[r²SCAN] cubic CoRh3 (space group Pm-3m, #221): nearest neighbours (Co–Rh) = 2.66 Å
[r²SCAN] tetragonal Pt2RhIn (space group P4/mmm, #123): nearest neighbours (Pt–Pt) = 2.78 Å, nearest neighbours (Rh–In) = 2.78 Å
[r²SCAN+rVV10] orthorhombic BaTe3S6 (space group Cmc21, #36): nearest neighbours (Te–S) = 2.35 Å, nearest neighbours (Ba–S) = 3.13 Å
[r²SCAN+rVV10] trigonal HgGaBr (space group P3m1, #156): nearest neighbours (Hg–Ga) = 2.90 Å, nearest neighbours (Ga–Br) = 2.92 Å
[r²SCAN] orthorhombic ZnSb2O(PO4)2 (space group P212121, #19): nearest neighbours (P–O) = 1.50 Å, nearest neighbours (Sb–O) = 1.95 Å, nearest neighbours (Zn–O) = 1.99 Å
[r²SCAN] monoclinic Bi8Ti4O21 (space group C2, #5): nearest neighbours (Ti–O) = 1.76 Å, nearest neighbours (Bi–O) = 2.03 Å
[r²SCAN] NiPd2Ga8 (space group C2/m): nearest neighbours (Ni–Ga) = 2.34 Å, nearest neighbours (Pd–Ga) = 2.54 Å
[r²SCAN+rVV10] monoclinic NaAg2ZnBr6 (space group C2/c, #15): nearest neighbours (Zn–Br) = 2.38 Å, nearest neighbours (Ag–Br) = 2.65 Å, nearest neighbours (Na–Br) = 2.77 Å
[r²SCAN] orthorhombic HfNbO4 (space group Cmmm, #65): nearest neighbours (Nb–O) = 2.05 Å, nearest neighbours (Hf–O) = 2.08 Å
[r²SCAN] monoclinic Cd(BF4)F (space group C2/c, #15): nearest neighbours (B–F) = 1.40 Å, nearest neighbours (Cd–F) = 2.09 Å
[r²SCAN] ThZn3Ga (space group I4mm): nearest neighbours (Zn–Ga) = 2.45 Å, nearest neighbours (Zn–Zn) = 2.50 Å, nearest neighbours (Th–Ga) = 3.21 Å
[r²SCAN+rVV10] monoclinic Cs2Ag2SrI6 (space group C2/m, #12): nearest neighbours (Ag–I) = 2.72 Å, nearest neighbours (Sr–I) = 3.23 Å, nearest neighbours (Cs–I) = 3.83 Å
[r²SCAN] triclinic MnPF (space group P-1, #2): nearest neighbours (Mn–F) = 2.12 Å, nearest neighbours (P–P) = 2.18 Å
[r²SCAN] tetragonal Au2ZrGa (space group I4/mmm, #139): nearest neighbours (Au–Ga) = 2.91 Å, nearest neighbours (Au–Zr) = 2.91 Å
[r²SCAN+rVV10] Y8Ge3CTe4 (space group R-3m): nearest neighbours (Y–C) = 2.66 Å, nearest neighbours (Y–Ge) = 2.85 Å, nearest neighbours (Y–Te) = 3.09 Å
[r²SCAN] orthorhombic NaCdP (space group Pnma, #62): nearest neighbours (Cd–P) = 2.64 Å, nearest neighbours (Na–P) = 2.94 Å
[r²SCAN] orthorhombic FeCo6Ga5 (space group Cmmm, #65): nearest neighbours (Co–Ga) = 2.45 Å, nearest neighbours (Fe–Co) = 2.47 Å
[r²SCAN+U] triclinic Mg2MnVO6 (space group P1, #1): nearest neighbours (V–O) = 1.77 Å, nearest neighbours (Mn–O) = 1.85 Å, nearest neighbours (Mg–O) = 2.00 Å
[r²SCAN] orthorhombic Sc2MgPd5 (space group Pbam, #55): nearest neighbours (Mg–Pd) = 2.67 Å, nearest neighbours (Sc–Pd) = 2.73 Å
[r²SCAN] hexagonal LaPtZn (space group P-62m, #189): nearest neighbours (Pt–Zn) = 2.66 Å, nearest neighbours (La–Pt) = 3.03 Å
[r²SCAN] monoclinic Ba5Ag2F12 (space group C2/m, #12): nearest neighbours (Ag–F) = 2.36 Å, nearest neighbours (Ba–F) = 2.51 Å
[r²SCAN] BaAl2GeSi (space group P3m1): nearest neighbours (Al–Si) = 2.56 Å, nearest neighbours (Al–Ge) = 2.57 Å, nearest neighbours (Ba–Ge) = 3.31 Å
[r²SCAN] monoclinic LiSrNp2O8 (space group C2/m, #12): nearest neighbours (Np–O) = 1.87 Å, nearest neighbours (Li–O) = 2.25 Å, nearest neighbours (Sr–O) = 2.44 Å
[r²SCAN] orthorhombic Ca2Pd3Ga4 (space group Fmmm, #69): nearest neighbours (Pd–Ga) = 2.57 Å, nearest neighbours (Ca–Ga) = 3.14 Å
[r²SCAN+U] monoclinic LaY3Cr4O12 (space group Pm, #6): nearest neighbours (Cr–O) = 1.96 Å, nearest neighbours (Y–O) = 2.24 Å, nearest neighbours (La–O) = 2.36 Å
[r²SCAN] monoclinic Pr4Mg7Ge6 (space group C2/m, #12): nearest neighbours (Mg–Ge) = 2.61 Å, nearest neighbours (Pr–Ge) = 3.12 Å
[r²SCAN] tetragonal La2PtAu3Ge4 (space group P-4m2, #115): nearest neighbours (Au–Ge) = 2.53 Å, nearest neighbours (Pt–Ge) = 2.59 Å, nearest neighbours (La–Pt) = 3.37 Å
[r²SCAN+rVV10] monoclinic C10H9N (space group P21/c, #14): nearest neighbours (C–H) = 1.08 Å, nearest neighbours (C–N) = 1.31 Å, nearest neighbours (C–C) = 1.37 Å
[r²SCAN] Ac4TiO4Se4 (space group C2/m): nearest neighbours (Ti–O) = 1.88 Å, nearest neighbours (Ac–O) = 2.44 Å, nearest neighbours (Ti–Se) = 2.71 Å, nearest neighbours (Ac–Se) = 3.19 Å
[r²SCAN+rVV10] tetragonal Tl5S2I (space group I4/mcm, #140): nearest neighbours (Tl–S) = 2.95 Å, nearest neighbours (Tl–I) = 3.41 Å
[r²SCAN] TaPd5Al2 (space group I4/mmm): nearest neighbours (Pd–Al) = 2.61 Å, nearest neighbours (Pd–Pd) = 2.79 Å, nearest neighbours (Ta–Pd) = 2.79 Å
[r²SCAN] orthorhombic HfCu6Al6 (space group Immm, #71): nearest neighbours (Cu–Cu) = 2.47 Å, nearest neighbours (Cu–Al) = 2.51 Å, nearest neighbours (Hf–Al) = 2.89 Å